First-principles data

When the reaction HfCl2* + F* + HCl(g) → HfCl3* + HF(g) at a top Hf atom (originally bonded to 6 F; already out on the surface, 6.3 Å from its lattice site) on fluorinated monoclinic HfO2(-111), with 18.3 F per nm² (in a rebuilt form of the surface, 1.31 nm² cell) is calculated with r²SCAN+rVV10 (remark: not checked against measurements; the surface has many rebuilt forms, and lower ones may exist; the surface is metastable, as it has a lower form), the reaction energy for uptake of the ligand is 0.26 eV. We ran RPBE//r²SCAN+rVV10 on the reaction Al* + F* + CF3COOH(g) → Al(CF3COO)* + HF(g) at a top Al atom (originally bonded to 3 F and 3 O) on α-Al₂O₃(0001) slab with a fluorinated surface holding 10.2 F per nm² (in a rebuilt form of the surface, 1.37 nm² cell) (remark: not checked against measurements; the surface has many rebuilt forms, and lower ones may exist) and found that its reaction energy for uptake of the ligand is -0.52 eV. When the reaction Sc* + F* + CH3SH(g) → Sc(SCH3)* + HF(g) at a top Sc atom (originally bonded to 5 F) on 5-coordinated surface site of ScF₃ (100) (1.62 nm² cell) is calculated with RPBE//r²SCAN+rVV10 (remark: not checked against measurements; includes a rearrangement of the surface), the reaction energy for uptake of the ligand is 0.96 eV. We ran r²SCAN+rVV10 on the reaction Ga* + PMe3(g) → Ga(PMe3)* at the added Ga atom (originally bonded to 6 F) on GaF3(01-12) with one added GaF3 unit (2.01 nm² cell) (remark: not checked against measurements; a state may be metastable) and found that its reaction energy for uptake of the ligand is -2.07 eV. When the reaction Co* + Cl* + C2H6(g) → Co(C2H5)* + HCl(g) at the added Co atom (originally bonded to 4 Cl) on CoCl₂(101̄4) plus one CoCl₂ unit (1.49 nm² cell) is calculated with rev-vdW-DF2//r²SCAN+rVV10 (remark: not checked against measurements; another spin state is close in energy; its electronic state is in doubt), the reaction energy for uptake of the ligand is 0.95 eV. We ran HSE06-D3(BJ)//r²SCAN+rVV10 on the reaction Ag* + Cl* + HCOOH(g) → Ag(HCOO)* + HCl(g) at a top Ag atom (originally bonded to 4 Cl) on AgCl(100) (1.81 nm² cell) (remark: not checked against measurements; the whole slab distorted, so it may not be the real surface) and found that its reaction energy for uptake of the ligand is 0.99 eV. We ran ωB97M-V//r²SCAN+rVV10 on the reaction Al* + F* + Htfac(g) → Al(tfac)* + HF(g) (tfac = trifluoroacetylacetonate) at a top Al atom (originally bonded to 5 F) on alpha-AlF₃ (011̄2), 5-fold coordinated site (1.92 nm² cell) (remark: not checked against measurements) and found that its reaction energy for uptake of the ligand is -1.49 eV. We ran rev-vdW-DF2//r²SCAN+rVV10 on the reaction Hf(CO)* + CO(g) → Hf(CO)2* at a top Hf atom (originally bonded to 6 F) on non-crystalline HfOF₂ (1.39 nm² cell) (remark: not checked against measurements; a state may be metastable; one site of one small amorphous model) and found that its reaction energy for uptake of the ligand is -0.36 eV. We ran r²SCAN+rVV10 on the reaction Y(HCOO)2* + F* + HCOOH(g) → Y(HCOO)3* + HF(g) at a top Y atom (originally bonded to 8 F) on YF₃(010) (1.66 nm² cell) (remark: not checked against measurements; a state may be metastable) and found that its reaction energy for uptake of the ligand is -0.11 eV. When the reaction Mn* + PEt3(g) → Mn(PEt3)* at a top Mn atom (originally bonded to 5 Cl) on MnCl₂(101̄4) (1.58 nm² cell) is calculated with r²SCAN+rVV10 (remark: not checked against measurements), the reaction energy for uptake of the ligand is -1.45 eV. We ran RPBE//r²SCAN+rVV10 on the reaction Zr(NMe2)3* + F* + Ga(NMe2)3(g) → Zr(NMe2)4* + GaF(NMe2)2(g) at a top Zr atom (originally bonded to 6 F) on β-phase ZrF₄(1̄11) (1.80 nm² cell) (remark: not checked against measurements; a state may be metastable) and found that its reaction energy for uptake of the ligand is 0.85 eV. We ran r²SCAN+rVV10 on the reaction YCl3* + THF(g) → YCl3(THF)* at a top Y atom (originally bonded to 5 O) on clean Y₂O₃(111) slab with the bixbyite structure (1.94 nm² cell) (remark: not checked against measurements; a state may be metastable) and found that its reaction energy for uptake of the ligand is -0.39 eV. When the reaction Ti(CF3COO)2* + CF3COOH(g) → Ti(CF3COO)3* + H* (on O) at a top Ti atom (originally bonded to 5 O) on bare anatase TiO2(101) (1.55 nm² cell) is calculated with r²SCAN+rVV10 (remark: not checked against measurements; a state may be metastable), the reaction energy for uptake of the ligand is -1.18 eV. When the reaction Ni* + F* + HCOOH(g) → Ni(HCOO)* + HF(g) at a top Ni atom (originally bonded to 5 F) on NiF₂(110) (1.20 nm² cell) is calculated with HSE06-D3(BJ)//r²SCAN+rVV10 (remark: not checked against measurements), the reaction energy for uptake of the ligand is -0.67 eV. We ran rev-vdW-DF2//r²SCAN+rVV10 on the reaction Zn(hfac)* + F* + Hhfac(g) → Zn(hfac)2* + HF(g) at a top Zn atom (originally bonded to 5 F) on ZnF₂(101) (1.32 nm² cell) (remark: not checked against measurements; a state may be metastable) and found that its reaction energy for uptake of the ligand is -0.06 eV. We ran r²SCAN+rVV10 on the reaction In* + F* + Hdmae(g) → In(dmae)* + HF(g) (dmae = 2-dimethylaminoethoxide) at a top In atom (originally bonded to 3 O and 3 F) on fluorinated bixbyite In₂O₃(111), F areal density 3.4 × 10¹⁴ cm⁻² (1.78 nm² cell) (remark: not checked against measurements) and found that its reaction energy for uptake of the ligand is -0.72 eV.